Calculated properties

r2SCAN meta-GGA gives carbon incorporated on the oxygen sublattice next to carbon incorporated on the oxygen sublattice (CO–CO) in m-HfO2 (charge -2, at a 4-fold site of O and a 3-fold site of O, C1 symmetry, atom: one of the defect's two C, with 1 C and 4 Hf as neighbours) a single-atom (Einstein) wavenumber (stiffest axis, with all other atoms held) of 766 cm-1, a single-atom (Einstein) wavenumber (middle axis, with all other atoms held) of 749 cm-1 and a single-atom (Einstein) wavenumber (softest axis, with all other atoms held) of 557 cm-1.

r2SCAN meta-GGA predicts that O on As's site in CuAu-I ordered InGaAs2 [P-4m2] (In and Ga in alternate (001) planes (the real alloy is mostly random), charge +1, Cs symmetry, atom: the defect's O, with 1 Ga and 2 In as neighbours) has a single-atom (Einstein) wavenumber (stiffest axis, with all other atoms held) of 434 cm-1, a single-atom (Einstein) wavenumber (middle axis, with all other atoms held) of 377 cm-1 and a single-atom (Einstein) wavenumber (softest axis, with all other atoms held) of 222 cm-1.

r2SCAN meta-GGA predicts that interstitial oxygen next to a substitutional aluminum atom (O_{i}–Al_{Si}) in Si (charge +1, C2v symmetry, atom: the defect's O, with 1 Al and 2 Si as neighbours) has a single-atom (Einstein) wavenumber (stiffest axis, with all other atoms held) of 558 cm-1, a single-atom (Einstein) wavenumber (middle axis, with all other atoms held) of 474 cm-1 and a single-atom (Einstein) wavenumber (softest axis, with all other atoms held) of 249 cm-1.

r2SCAN meta-GGA predicts that nitrogen incorporated on the oxygen sublattice next to nitrogen incorporated on the oxygen sublattice (NO–NO) in monoclinic InGaZnO4 [P2/m] (Ga and Zn ordered in rows, charge +2, C1 symmetry, atom: one of the defect's two N, with 1 N, 1 Zn and 1 In as neighbours) (remark: the ground state's spin is unsure) has a single-atom (Einstein) wavenumber (stiffest axis, with all other atoms held) of 963 cm-1, a single-atom (Einstein) wavenumber (middle axis, with all other atoms held) of 507 cm-1 and a single-atom (Einstein) wavenumber (softest axis, with all other atoms held) of 260 cm-1.

r2SCAN meta-GGA gives B on Si's site next to C on Si's site in 4H-SiC [P63mc] (4H polytype, charge +1, C1 symmetry, atom: the defect's C, with 4 C as neighbours) (remark: the structure may be metastable in r2SCAN; the structure changed as it relaxed; further local modes may be missing) a single-atom (Einstein) wavenumber (stiffest axis, with all other atoms held) of 848 cm-1, a single-atom (Einstein) wavenumber (middle axis, with all other atoms held) of 719 cm-1 and a single-atom (Einstein) wavenumber (softest axis, with all other atoms held) of 466 cm-1.

PBEsol at r²SCAN's lattice gives an oxygen self-interstitial next to hafnium incorporated on the silicon sublattice (O_{i}–Hf_{Si}) in α-quartz SiO2 [P3_221] (charge -2, C1 symmetry, atom: the defect's O, with 1 Si and 1 Hf as neighbours) a single-atom (Einstein) wavenumber (stiffest axis, with all other atoms held) of 775 cm-1.

PBEsol at r²SCAN's lattice gives carbon incorporated on the nitrogen sublattice (CN) in beta-Si3N4 [P6_3/m] (charge +1, C3 symmetry, atom: the defect's C, with 1 N and 3 Si as neighbours) a single-atom (Einstein) wavenumber (stiffest axis, with all other atoms held) of 793 cm-1.

r2SCAN meta-GGA gives gallium incorporated on the aluminum sublattice next to carbon incorporated on the oxygen sublattice (GaAl–CO) in sapphire (Al2O3) (charge -1, C1 symmetry, atom: the defect's C, with 1 Ga and 3 Al as neighbours) a single-atom (Einstein) wavenumber (stiffest axis, with all other atoms held) of 914 cm-1, a single-atom (Einstein) wavenumber (middle axis, with all other atoms held) of 790 cm-1 and a single-atom (Einstein) wavenumber (softest axis, with all other atoms held) of 543 cm-1.

r2SCAN meta-GGA gives C on N's site next to C on N's site in Si2N2O [Cmc21] (charge +2, C1 symmetry, atom: the other of the defect's two C, with 1 C and 2 Si as neighbours) (remark: the structure may be metastable in r2SCAN) a single-atom (Einstein) wavenumber (stiffest axis, with all other atoms held) of 1048 cm-1, a single-atom (Einstein) wavenumber (middle axis, with all other atoms held) of 809 cm-1 and a single-atom (Einstein) wavenumber (softest axis, with all other atoms held) of 517 cm-1.

r2SCAN meta-GGA gives interstitial hydrogen next to nitrogen incorporated on the oxygen sublattice (H_{i}–N_{O}) in hafnon (HfSiO4) (charge 0, C1 symmetry, atom: the defect's N, with 1 H, 1 Si and 2 Hf as neighbours) a single-atom (Einstein) wavenumber (stiffest axis, with all other atoms held) of 967 cm-1, a single-atom (Einstein) wavenumber (middle axis, with all other atoms held) of 857 cm-1 and a single-atom (Einstein) wavenumber (softest axis, with all other atoms held) of 524 cm-1.

r2SCAN meta-GGA predicts that a substitutional antimony atom next to a substitutional sulfur atom (SbGe–SGe) in Ge (at the measured lattice, charge +1, C3v symmetry, atom: the defect's S, with 3 Ge as neighbours) has a single-atom (Einstein) wavenumber (stiffest axis, with all other atoms held) of 270 cm-1, a single-atom (Einstein) wavenumber (middle axis, with all other atoms held) of 270 cm-1 and a single-atom (Einstein) wavenumber (softest axis, with all other atoms held) of 167 cm-1.

r2SCAN meta-GGA gives B on Mg's site next to F on O's site in MgO [Fm-3m] (charge +1, Cs symmetry, atom: the defect's F, with 5 Mg as neighbours) a single-atom (Einstein) wavenumber (stiffest axis, with all other atoms held) of 364 cm-1, a single-atom (Einstein) wavenumber (middle axis, with all other atoms held) of 287 cm-1 and a single-atom (Einstein) wavenumber (softest axis, with all other atoms held) of 284 cm-1.

r2SCAN meta-GGA predicts that a gallium vacancy next to fluorine incorporated on the nitrogen sublattice (VGa–FN) in GaN (charge 0, C1 but nearly Cs symmetry, atom: the defect's F, with 3 Ga as neighbours) has a single-atom (Einstein) wavenumber (stiffest axis, with all other atoms held) of 306 cm-1, a single-atom (Einstein) wavenumber (middle axis, with all other atoms held) of 283 cm-1 and a single-atom (Einstein) wavenumber (softest axis, with all other atoms held) of 233 cm-1.

r2SCAN meta-GGA predicts that interstitial hydrogen next to carbon incorporated on the sulfur sublattice (H_{i}–C_{S}) in 2H-MoS2 (2H polytype, at the measured lattice, charge -1, C3v symmetry, atom: the defect's H, with 1 C as neighbours) has a single-atom (Einstein) wavenumber (stiffest axis, with all other atoms held) of 2972 cm-1, a single-atom (Einstein) wavenumber (middle axis, with all other atoms held) of 815 cm-1 and a single-atom (Einstein) wavenumber (softest axis, with all other atoms held) of 815 cm-1.